tetragonal Zn2SiO4 (I-42d), Cu_Zn, 1-in-8 replacement by PBE -> unit-cell parameter a 7.146 angstrom, unit-cell parameter c 6.476 angstrom, doped-site bond distance d_avg, averaged over the 4 nearest neighbours 1.981 angstrom, per-atom volume change ΔV/V0 -0.062 %
rhombohedral Zn2STe(11-20) slab (R3m), d_slab = 8.2 Å by PBE -> ionization energy 5.51 eV
titanium oxide TiO2, film, in (001) orientation,, thickness ~14 Å, S replacing the outermost O atoms by SCAN -> E_vac − E_CBM 5.18 eV
Cu3Au-type MnNi3, neutral C_i, supercell size: 32 atoms, chemical potential limit: Ni-rich by PET-OMat-S (machine-learned potential) -> defect formation enthalpy ΔHf 0.17 eV